AgCo3Al4 (P4/mmm) by optB88-vdW → average DOS within approximately ±0.2 eV of the Fermi level 0.537 states/eV per atom
BaAu2AlSn (P4/nmm) by TM → average DOS within approximately ±0.2 eV of the Fermi level 0.570 states/eV per atom
Ti3Ni (Pm-3n) by LDA → average DOS within approximately ±0.2 eV of the Fermi level 1.348 states/eV per atom
Sc2Zr6SO (Fm-3m) by r²SCAN → average DOS within approximately ±0.2 eV of the Fermi level 0.497 states/eV per atom
Cd2Al (Immm) by WC → average DOS within approximately ±0.2 eV of the Fermi level 0.343 states/eV per atom, average Fermi velocity 12.50 10⁵ m/s, isotropic shear modulus μ (Hill approximation) 16.63 GPa, Hill-averaged Young's modulus 46.29 GPa, Poisson's ratio (Hill) 0.391, longitudinal wave velocity of the polycrystalline aggregate 3.610 km s⁻¹
Hf2CS MAX phase, biaxial ε∥ = -3%, (0001) plane by GGA-PBEsol → average DOS within approximately ±0.2 eV of the Fermi level 0.160 states/eV per atom, ΔE vs. the undeformed cell 31.83 meV atom⁻¹, mean biaxial stress (tension positive) -11.87 GPa
Nb3ZnIn2 (P4/mmm) by TM → average DOS within approximately ±0.2 eV of the Fermi level 0.440 states/eV per atom
ZrTeSe2 (Pm), in the unit cell of ZrTeS2 by MS-B86bl → average DOS within approximately ±0.2 eV of the Fermi level 0.187 states/eV per atom
Hf4TiTa (Amm2) by HSE → average DOS within approximately ±0.2 eV of the Fermi level 1.226 states/eV per atom
Co4NiCu5 (Cm), -1.2% biaxial strain in the (100) plane by GGA-PBEsol → average DOS within approximately ±0.2 eV of the Fermi level 1.014 states/eV per atom, spin polarisation near the Fermi level -64.17 %, largest on-site spin moment 1.561 Bohr magnetons, ΔE vs. the undeformed cell 3.389 meV atom⁻¹, mean biaxial stress (tension positive) -3.991 GPa
Ag (Im-3m), at 10 GPa by SCC-DFTB (tight binding) → average DOS within approximately ±0.2 eV of the Fermi level 0.331 states/eV per atom, average Fermi velocity 11.82 10⁵ m/s
Ir2MnZn5 (I4/mmm) by r²SCAN → average DOS within approximately ±0.2 eV of the Fermi level 0.356 states/eV per atom, spin polarisation near the Fermi level -15.60 %, largest on-site spin moment 3.683 Bohr magnetons
Hf2SnS5Te (P3m1), biaxial ε∥ = +3%, (0001) plane by LDA → average DOS within approximately ±0.2 eV of the Fermi level 0.112 states/eV per atom
Zr2TiWSi4 (Pm), +2.25% biaxial strain in (001), no Poisson relaxation by SCAN → average DOS within approximately ±0.2 eV of the Fermi level 0.527 states/eV per atom
W2NiPt (Pmmm) by LAK → average DOS within approximately ±0.2 eV of the Fermi level 0.666 states/eV per atom, average Fermi velocity 3.831 10⁵ m/s
3R-tantalum carbosulfide, biaxial ε∥ = +2%, (0001) plane by rVV10 → average DOS within approximately ±0.2 eV of the Fermi level 0.295 states/eV per atom, ΔE vs. the undeformed cell 12.27 meV atom⁻¹, mean biaxial stress (tension positive) 5.905 GPa
Hf5TaSiC3 (P3m1) by MN15-L → average DOS within approximately ±0.2 eV of the Fermi level 0.454 states/eV per atom
ZrNi2Cd3 (P6/mmm) by SCAN → average DOS within approximately ±0.2 eV of the Fermi level 0.759 states/eV per atom
Pd5AuCd2 (I4/mmm) by MVS → average DOS within approximately ±0.2 eV of the Fermi level 0.565 states/eV per atom
Mo4W5 (C2/m), biaxial ε∥ = -1%, (001) plane by r²SCAN → average DOS within approximately ±0.2 eV of the Fermi level 0.471 states/eV per atom, ΔE vs. the undeformed cell 5.870 meV atom⁻¹, mean biaxial stress (tension positive) -5.771 GPa
W8Pt (I4/mmm) by WC → average DOS within approximately ±0.2 eV of the Fermi level 0.821 states/eV per atom
CoNi8 (I4/mmm) by HISS → average DOS within approximately ±0.2 eV of the Fermi level 0.195 states/eV per atom, spin polarisation near the Fermi level -7.56 %, largest on-site spin moment 2.228 Bohr magnetons
Fe3B2 (P4/mbm), at 6 GPa by PBEsol+SOC → average DOS within approximately ±0.2 eV of the Fermi level 0.816 states/eV per atom, largest on-site spin moment 1.744 Bohr magnetons, magnitude of the largest atomic orbital magnetic moment 0.044 Bohr magnetons
PtPdHgIn (Pmmm) by r2SCAN+rVV10 → average DOS within approximately ±0.2 eV of the Fermi level 0.417 states/eV per atom, average Fermi velocity 7.176 10⁵ m/s
Ag7Cd (Fm-3m), in the unit cell of Ag7In by GGA-PBEsol → average DOS within approximately ±0.2 eV of the Fermi level 0.283 states/eV per atom
ordered Mg0.25Hg0.5Zn0.25O (Pmm2), in the unit cell of MgCd2ZnO4 by MGGAC → average DOS within approximately ±0.2 eV of the Fermi level 0.104 states/eV per atom
NdAlSi2 (P-3m1), biaxial ε∥ = +1.6%, (0001) plane by BLYP+U+SOC → average DOS within approximately ±0.2 eV of the Fermi level 0.322 states/eV per atom, largest on-site spin moment 2.841 Bohr magnetons, magnitude of the largest atomic orbital magnetic moment 1.196 Bohr magnetons
LiYbCd (P-6m2) by r²SCAN → average DOS within approximately ±0.2 eV of the Fermi level 0.682 states/eV per atom
Ti2NbN3 (Immm), biaxial ε∥ = -3%, (010) plane by r²SCAN → average DOS within approximately ±0.2 eV of the Fermi level 0.406 states/eV per atom, ΔE vs. the undeformed cell 46.31 meV atom⁻¹, mean biaxial stress (tension positive) -26.19 GPa
NiCu3InBi (P3m1) by GGA-PBEsol → average DOS within approximately ±0.2 eV of the Fermi level 0.421 states/eV per atom
CuPdNi2Al2 (Amm2) by HSE → average DOS within approximately ±0.2 eV of the Fermi level 0.310 states/eV per atom
ScAuPd4 (F-43m) by PBEsol+U → average DOS within approximately ±0.2 eV of the Fermi level 0.610 states/eV per atom